DFT results

HISS gives C10H10Br4N2Pt (space group C2/m) (with the lattice vectors of C10H10Cl4N2Pt) an average electron effective mass of 2.01 m₀.